We ran SCAN0 on RbN3 (rubidium nitride) (R-3m, no. 166) and found that its volume per atom is 23 Å3/atom.
When Ti (P6/mmm, no. 191) is calculated with DFT (r2SCAN), the minimum optical phonon frequency ω_min at the Γ point (imaginary modes negative) is 153.9 cm^-1.
When LiInSeS (I212121, no. 24) is calculated with DFT-PBEsol, the S-wave velocity of the polycrystalline material is 1.927 km s⁻¹ and the Debye temperature Θ_D from the average sound velocity is 222.7 K.
When SrFeRhP2 (strontium iron rhodium phosphide) (I-4m2, no. 119) is calculated with DFT (r2SCAN), the volume per atom is 18 Å3/atom.
We ran PET-MAD-S 1.6 (machine-learned potential) on GaAl2N2P (Cm, no. 8) and found that its volume per atom is 13 Å3/atom.
When ordered Cs1.5Rb0.5Te (P-4m2, no. 115) is calculated with hybrid DFT (HSE06), the computed VBM–CBM gap is 2.5 eV.
We ran DFT (r2SCAN) on omega-Nb (P6/mmm, no. 191) (-1.5% uniaxial strain along [1-100]) and found that its electronic DOS in a window of about ±0.2 eV centered on the Fermi energy is 0.938 states/eV per atom, its Fermi-surface average of v_F is 4.652 10⁵ m/s, its strain-induced change in total energy is 2.579 meV atom⁻¹ and its axial stress under uniaxial loading (tensile positive) is -2.895 GPa.
When Sn2Pb3Se2Te3 (R3m, no. 160) (-1.6% uniaxial strain along [1-100]) is calculated with DFT (r2SCAN) (remark: without LO-TO splitting), the highest phonon wavenumber at q = 0 (without LO–TO splitting) is 143 cm^-1.